Simulation summary

| crystal | space group | theory | V/N [Å3/atom] |
|---|---|---|---|
| Ag₂SiTe₃ | Imm2, no. 44 | r²SCAN+rVV10 | 30 |